With r²SCAN, we obtain for CuGe2P3 (space group Cc) an electrons per atom (filled shells, Cu 3d) of 9.7, a band centre from the valence band top (filled shells, Cu 3d) of -3.38 eV, an electrons per atom (filled shells, Ge 4s) of 1.3, a band centre from the valence band top (filled shells, Ge 4s) of -10.47 eV, an electrons per atom (filled shells, Ge 4p) of 2.4 and an electrons per atom (filled shells, P 3p) of 3.7. With r²SCAN, we obtain for AgBa<sub>4</sub>Sb<sub>3</sub>O<sub>12</sub> (space group Im-3m) a mean electron mass of 0.27 m_e. With r2SCAN+rVV10, we obtain for UTeCl9 (space group P-1) a mean Bader charge (U) of 2.50 e, a mean Bader charge (Te) of 1.89 e and a mean Bader charge (Cl) of -0.49 e. Calculations on PtTlRbF<sub>6</sub> (space group P312) with r²SCAN yield an energy above hull of 71 meV/atom, a cohesive energy of 3.59 eV/atom, a density of 5.31 g/cm³ and a formation energy with spin-orbit coupling of -2.048 eV/atom. With r²SCAN, we obtain for SrNi6Ga12 (space group R-3m) a permittivity at 633 nm (ε1) of -6.2 and a permittivity at 633 nm (ε2) of 27. With r²SCAN, we obtain for LiHF<sub>2</sub> (space group R-3m) an electrons per atom (filled shells, H 1s) of 0.3, a band centre from the valence band top (filled shells, H 1s) of -5.10 eV, an electrons per atom (filled shells, F 2p) of 5.7 and a band centre from the valence band top (filled shells, F 2p) of -1.30 eV. Calculations on La3Rh2B2P3 (space group I4/mmm) with r²SCAN yield a nearest neighbours (B–P) of 1.98 Å, a nearest neighbours (Rh–B) of 2.23 Å and a nearest neighbours (La–P) of 2.91 Å. Calculations on TlInCl4 (space group I41/amd) with HSE yield a calculated least direct gap of 4.55 eV, a calculated band gap with spin-orbit coupling of 4.35 eV and a calculated least direct gap with spin-orbit coupling of 4.46 eV.